According to r2SCAN, YAl₃O₆ (R3, rhombohedral) has a calculated density of 4.606 g/cm3, a ⟨dNN⟩ of 1.903 angstrom, a lattice constant a of 5.019 angstrom, a lattice parameter c of 13.18 angstrom and an Y-site bond length averaged over the 6 nearest neighbours of 2.303 angstrom.

At the MACE-MPA-0 (machine-learned potential) level, Au₄GeSiSb₄ (Amm2, orthorhombic) shows a VRH shear modulus G of 8.97 GPa and a Hill-averaged Young's modulus of 25.37 GPa.

At the PBE level, K₂LiFeF₆ (P-3m1, trigonal) (remark: without LO-TO splitting) shows a top zone-centre optical mode of 573 cm-1.

At the Stillinger-Weber (force field) level, Cd₄S₃Se (R3m, rhombohedral) ((0001) biaxial strain, ε = +2%) shows an atomic volume of 26 Å³/atom.

According to PBEsol, Cd₄S₂SeTe (P3m1, trigonal) (ordered, space group P3m1, 30% unlike pairs) has an atomic volume of 28 Å³/atom.

According to vdW-DF-C09, SrFeCO₂ (P4/mmm, tetragonal) has an atomic volume of 12 Å³/atom.

At the PET-OMAD-S (machine-learned potential) level, InBi (Pmmn) (-1% biaxial strain in the (001) plane) shows an elastic strain energy of 1.570 meV atom⁻¹ and an average in-plane stress (σxx + σyy)/2 (tensile > 0) of -0.885 GPa.

At the r2SCAN level, VRu₂O₆ (C2/c, monoclinic) shows a largest on-site spin moment of 1.260 Bohr magnetons.